The (11-20) surface of Co3PtNi2 [P3m1] (6.4 Å film) was studied in DFT-r2SCAN, where its magnetization M equals 1.3 μB/atom.